Compound, System, Theory, Remark, Energy of mixing from SnS2 and SnSe2 as such sheets [meV/atom]
Sn4SeS7, two-dimensional (2D) nanosheet, WC, doubtful: it includes the strain energy of another functional's geometry, 2.581
Sn2Se3S, two-dimensional (2D) nanosheet, WC, doubtful: it includes the strain energy of another functional's geometry, 4.526